With r²SCAN+D4, averaged at 300 K, we obtain for Cd6Se5Br2 in I-4m2 a mean hole mass of 1.03 mₑ.
Calculations on GaGeP in P3m1 with r²SCAN, averaged at 300 K yield a mean hole mass of 0.46 mₑ.
With r²SCAN, averaged at 300 K, we obtain for NbSeI in F-43m a mean hole mass of 13.25 mₑ.
With r²SCAN, averaged at 300 K, we obtain for FeN in F-43m a mean hole mass of 0.68 mₑ.
Calculations on NaLiCdO2 in I212121 with r²SCAN, averaged at 300 K yield a mean hole mass of 5.01 mₑ.
Calculations on CaMg2Sb2 in P-3m1 with r²SCAN, averaged at 300 K yield a mean hole mass of 0.32 mₑ.
With r²SCAN, averaged at 300 K, we obtain for InSn2I5 in I4/mcm a mean hole mass of 0.89 mₑ.
Calculations on HgAsO3 in P-31m with r²SCAN, averaged at 300 K yield a mean hole mass of 0.80 mₑ.
Calculations on SrPb3GeSe5 in Cm with r²SCAN+rVV10, averaged at 300 K yield a mean hole mass of 0.35 mₑ.
Calculations on TlGa3O6 in Cm with a calculation of effective masses (r²SCAN on HSE06's structure, without spin-orbit coupling) yield a mean hole mass of 3.90 mₑ, a density-of-states mass of the electrons of 0.22 mₑ, an electron mass in the lightest direction of 0.21 mₑ, an electron mass in the heaviest direction of 0.24 mₑ, an electrons' distance to the next band at their edge of 3.74 eV and a density-of-states mass of the holes of 10.13 mₑ.
Calculations on Zn2P2Se6 in R-3 with r²SCAN+rVV10, averaged at 300 K yield a mean hole mass of 0.69 mₑ.
With r²SCAN, averaged at 300 K, we obtain for infinite-layer SrFeO2 a mean hole mass of 0.82 mₑ.
With a calculation of effective masses (r²SCAN on HSE06+D3's structure, without spin-orbit coupling), we obtain for InGaS3 in Ama2 a mean hole mass of 0.92 mₑ, a density-of-states mass of the electrons of 0.35 mₑ, an electron mass in the lightest direction of 0.33 mₑ, an electron mass in the heaviest direction of 0.49 mₑ, an electrons' distance to the next band at their edge of 0.64 eV and a density-of-states mass of the holes of 1.73 mₑ.
Calculations on Sr2YSbO6 in Fm-3m with a calculation of effective masses (r²SCAN on HSE06's structure, without spin-orbit coupling) yield a mean hole mass of 2.08 mₑ, a density-of-states mass of the electrons of 0.38 mₑ, an electron mass in the lightest direction of 0.39 mₑ, an electron mass in the heaviest direction of 0.39 mₑ, an electrons' distance to the next band at their edge of 0.94 eV and a density-of-states mass of the holes of 6.14 mₑ.
With r²SCAN+rVV10, averaged at 300 K, we obtain for In4Te4SeS in P1 a mean hole mass of 0.54 mₑ.
Calculations on Bi2TeS2 in R3m with r²SCAN+D4, averaged at 300 K yield a mean hole mass of 0.807 mₑ.
Calculations on Li4CuCl3 in Pm-3m with r²SCAN+rVV10, averaged at 300 K yield a mean hole mass of 0.99 mₑ.
With r²SCAN+rVV10, averaged at 300 K, we obtain for CaSn3GeTe5 in Cm a mean hole mass of 0.12 mₑ.
Calculations on Zn2SiO4 in I-42m with a calculation of effective masses (r²SCAN on HSE06's structure, without spin-orbit coupling) yield a mean hole mass of 2.09 mₑ, a density-of-states mass of the electrons of 0.37 mₑ, an electron mass in the lightest direction of 0.37 mₑ, an electron mass in the heaviest direction of 0.38 mₑ, an electrons' distance to the next band at their edge of 4.23 eV and a density-of-states mass of the holes of 3.31 mₑ.
With r²SCAN+rVV10, without spin-orbit coupling, averaged at 300 K, we obtain for SrMgNiH4 in P213 a mean hole mass of 2.24 mₑ.
With r²SCAN+rVV10, averaged at 300 K, we obtain for TiSb2O6 in P3 a mean hole mass of 0.76 mₑ.
With a calculation of effective masses (r²SCAN on HSE06's structure, without spin-orbit coupling), we obtain for BaNbO2N in Pma2 a mean hole mass of 0.47 mₑ, a density-of-states mass of the electrons of 0.57 mₑ, an electron mass in the lightest direction of 0.13 mₑ, an electron mass in the heaviest direction of 6.23 mₑ, an electrons' distance to the next band at their edge of 0.24 eV and a density-of-states mass of the holes of 1.25 mₑ.
With r²SCAN+rVV10, averaged at 300 K, we obtain for BaTi2SnO6 in R3m a mean hole mass of 1.07 mₑ.
Calculations on Rb2MnVBr6 in P21/c with r²SCAN+U+rVV10, averaged at 300 K yield a mean hole mass of 4.80 mₑ.
With r²SCAN, averaged at 300 K, we obtain for NbHSeS in P63mc a mean hole mass of 0.90 mₑ.
With r²SCAN, averaged at 300 K, we obtain for scheelite-type CaMoO4 in I41/a a mean hole mass of 3.10 mₑ.
Calculations on orthorhombic ZnSnN2 in Pna21 with r²SCAN+rVV10, averaged at 300 K yield a mean hole mass of 1.31 mₑ.
With a calculation of effective masses (r²SCAN on HSE06's structure, without spin-orbit coupling), we obtain for TlAlSe2 in I4/mcm a mean hole mass of 0.64 mₑ, a density-of-states mass of the electrons of 0.32 mₑ, an electron mass in the lightest direction of 0.17 mₑ, an electron mass in the heaviest direction of 0.46 mₑ, an electrons' distance to the next band at their edge of 3.06 eV and a density-of-states mass of the holes of 1.29 mₑ.
Calculations on monoclinic BaBiO3 in C2/m with a calculation of effective masses (r²SCAN on HSE06's structure, without spin-orbit coupling) yield a mean hole mass of 0.69 mₑ, a density-of-states mass of the electrons of 0.32 mₑ, an electron mass in the lightest direction of 0.18 mₑ, an electron mass in the heaviest direction of 0.37 mₑ, an electrons' distance to the next band at their edge of 4.27 eV and a density-of-states mass of the holes of 3.76 mₑ.
Calculations on AgSeF5 in Fmm2 with r²SCAN, averaged at 300 K yield a mean hole mass of 2.38 mₑ.
Calculations on Cs2Tl2V2O7 in P-3m1 with r²SCAN, averaged at 300 K yield a mean hole mass of 0.75 mₑ.
Calculations on La2GeI2 in P-3m1 with a calculation of effective masses (r²SCAN on HSE06+D3's structure, without spin-orbit coupling) yield a mean hole mass of 1.02 mₑ, a density-of-states mass of the electrons of 1.05 mₑ, an electron mass in the lightest direction of 0.28 mₑ, an electron mass in the heaviest direction of 0.85 mₑ, an electrons' distance to the next band at their edge of 1.95 eV and a density-of-states mass of the holes of 5.37 mₑ.